* rutile-type RuO$_{2}$, +2.4% biaxial strain in the (001) plane, other dimensions held: r2SCAN+rVV10 density of states within about 0.2 eV of the Fermi energy 0.545 states/eV per atom
* Sn2Si3C4Ge [P3m1], -2.25% biaxial strain in the (0001) plane, other dimensions held: GGA-PBEsol density of states within about 0.2 eV of the Fermi energy 0.145 states/eV per atom
* niobium selenide (Nb$_{2}$Se$_{3}$) [P2$_{1}$/m, monoclinic], -0.5% biaxial strain in the (001) plane: r²SCAN density of states within about 0.2 eV of the Fermi energy 0.462 states/eV per atom, strain energy per atom 0.580 meV/atom, mean in-plane stress (negative in compression) -0.633 GPa
* lanthanum ruthenium aluminum oxide (La$_{2}$RuAlO$_{6}$) [Fm-3m, cubic]: GGA-PBEsol density of states within about 0.2 eV of the Fermi energy 0.403 states/eV per atom, spin polarization ratio near the Fermi energy -26.17 %
* B2NSb [R3m]: TPSS density of states within about 0.2 eV of the Fermi energy 0.203 states/eV per atom, mean magnitude of the group velocity on the Fermi surface 4.968 10⁵ m/s
* strontium zinc silicide (SrZnSi$_{3}$) [I4mm, tetragonal]: GGA-PBE density of states within about 0.2 eV of the Fermi energy 0.313 states/eV per atom, Hill-averaged shear modulus G$_{H}$ 32.28 GPa, polycrystalline Young's modulus (Hill) 83.24 GPa, elastic stiffness c11 97.53 GPa, elastic stiffness c12 57.19 GPa, elastic stiffness c13 39.19 GPa
* ordered W$_{0.5}$Mo$_{0.5}$ [Ama2, orthorhombic]: optB88-vdW density of states within about 0.2 eV of the Fermi energy 0.432 states/eV per atom
* intermetallic Mn$_{3}$Ag$_{2}$Cu$_{5}$ [P4/mmm, tetragonal], +1.6% biaxial strain in the (001) plane, other dimensions held: GGA-PBEsol density of states within about 0.2 eV of the Fermi energy 0.583 states/eV per atom, spin polarization ratio near the Fermi energy -48.60 %, largest atomic spin magnetic moment 3.486 Bohr magnetons